Q: What does optB88-vdW//r²SCAN+rVV10 give for Mo(CO)6 adsorbed on a full inhibitor layer of 2,2,6,6-tetramethyl-3,5-heptanedione (enol) (bound by Hthd → C11H19O2* + ½ H2; 1.7 per nm²) on pristine (100) surface of TiN (1.78 nm² supercell) (remark: not checked against measurements; its electronic state is in doubt)?
A: The molecular adsorption energy (negative if bound) is -0.65 eV.